Computed values

crystal & case & functional & remark & result \\
\hline
interstitial fluorine near the Si(001)/SiO2 interface (model 2) & 1.3 Å into Si from interface 1, 2 Si bonds at q = +1, 1 Si bonds at q = -1 & HISS & one site in one model; a metastable level in HSE06; includes a wider rearrangement of the stack; its rebonding leaves an atom further out short of a bond; the defect moves or rebonds away from this site; its depth differs with its charge; the same calculation in HSE06 missed its lab check & transition level above valence band of Si (0/-1) 0.76 eV \\
O vacancy near the interface of HfO2/SiO2 on Si(001) (model 2) & 1.6 Å into amorphous SiO2 from interface 3 (second SiO2/HfO2 interface), site bonded to 1 Hf and 2 Si & TASK & one site in one model; one charge is only metastable; the same calculation in HSE06 missed its lab check & transition level above valence band of Si (+1/0) -2.21 eV \\